Al2 As1 Sb1 (P-4m2), phosphorus interstitial, chemically ordered alloy | r2SCAN+rVV10 | distance from the P atom to its nearest neighbour, Al (charge +1) 2.26 Å | distance from the P atom to its nearest neighbour, As (charge 0) 2.25 Å | distance from the P atom to its nearest neighbour, Al (charge -1) 2.29 Å